Computed values

formula & symmetry & method & result \\
\hline
AgBi2SbO6 & R3 & r2SCAN & m_n* parallel to the (001) plane 1.9 m_0; electron m* (∥ c) 1.6 m_0 \\
BaTe2F10 & C2/c & r²SCAN+rVV10 & electron effective mass along b 1.1 m_0; electron m* at 5° relative to the c axis 1.2 m_0; electron eff. mass (5° off the (100) normal) 2.4 m_0 \\
NaAcCd2O4 & I4/mmm & r2SCAN & m_n* parallel to the (001) plane 0.19 m_0; electron m* (∥ c) 0.18 m_0 \\
TlHg3F7 & C2/m & r2SCAN & electron effective mass along b 1.3 m_0; electron m* at 2° relative to the c axis 2.2 m_0; electron eff. mass (2° off the (100) normal) 3.6 m_0 \\
NaLiPbO3 & C2/m & r2SCAN & electron effective mass along b 0.35 m_0; electron effective mass at 14° from the a axis 0.37 m_0; electron effective mass at 14° from the normal to the ab plane 0.41 m_0 \\
C10H10Br2Cl4CoN2 & P-1 & r²SCAN+rVV10 & effective mass of electrons (13° from the normal to the a–c plane) 3.1 m_0; electron effective mass at 13° from the a axis 9.2 m_0 \\
RaYCuFeO5 & P4mm & r²SCAN+U & m_n* parallel to the (001) plane 0.63 m_0 \\
strontium orthosilicate & P2_1/m & r2SCAN & electron effective mass along b 0.38 m_0; electron eff. mass (7° off the (100) normal) 0.46 m_0; electron m* at 7° relative to the c axis 0.57 m_0 \\